{"formula": "substitutional Mo on the Co site at the coincidence-site interface of Si-terminated CoSi2(111) and β-Si3N4(0001)", "case": "most stable site, solute coverage 1 atom per 0.49 nm², 4:1 coincidence cell, 0° rotation, Si3N4 strained -1.2% and -1.2%", "xc": "r²SCAN", "remark": "an idealized interface, with no sites tried inside the Si3N4", "shortest Mo-Si distance from the solute [Å]": 2.46, "shortest Mo-Co distance from the solute [Å]": 3.26, "Bader charge of the Mo solute [e]": 0.08, "Voronoi volume of the Mo solute [Å³]": 15.6}